Simulation summary

## CCH2CH2C_ads on ruthenium (0001)
r²SCAN+rVV10//rev-vdW-DF2 results
remark: the same calculation in rev-vdW-DF2 missed its lab check
formation energy relative to CH4(g) and H2(g): 3.13 eV